Simulation summary

## single adatom of W on the Rh(111) substrate capped with one pseudomorphic Ru layer
PBEsol results
remark: the added element's arrangement is assumed
nearest-neighbour distance to Ru at the saddle point for the most facile hop: 2.25 Å
saddle-point height over the outermost atom of the clean surface, lowest-energy hopping path: 1.68 Å
Bader charge at the transition state of the lowest-barrier hop: 0.50 e
size of the adatom's Hirshfeld spin moment at the activated state of the easiest hop: 0.00 μ_B